Formula & System & Functional & Remark & Mean effective coordination number of Al & Mean bond length of Al [Å] & Mean Bader charge of Al [e] & Shortest distance from Al to Al [Å] & Shortest distance from Al to O vacancy [Å] & Mean change in the bond vectors far from the dopants [Å] \\
\hline
unsupported (100) nanosheet comprising 6 cationic layers of orthorhombic Pca21-HfO₂ & polar axis c, 1×2 cell, bare, doped with 2 Al for Hf and 1 O vacancy per 51 Å² cell, dopants in the outermost cation layer & r²SCAN+rVV10 & not checked against measurements; the doped film is only metastable & 4.3 & 1.820 & 2.49 & 3.56 & 2.53 & 0.01 \\